Computed values

[r2SCAN] Ag3Pt2Sc2Hf (#38), at 5 GPa: DOS within ~0.2 eV of EF = 0.522 states/eV per atom